Formula & Case & Theory & Remark & Nuclear quadrupole coupling constant C_Q of ⁷¹Ga [MHz] \\
\hline
glassy Ga$_{2}$O$_{3}$ & Ga atom (bonded to 4 O; 2.87 Å from the defect) at an O vacancy holding two H (charge 0; as two H on metals; the missing O was bonded to 3 Ga; nearest metals Ga at 1.8 Å, Ga at 1.9 Å, Ga at 2.0 Å, Ga at 2.8 Å and Ga at 3.2 Å) & LAK on r2SCAN geometries & such values missed their lab check; a learned potential made the glass & 13.4 \\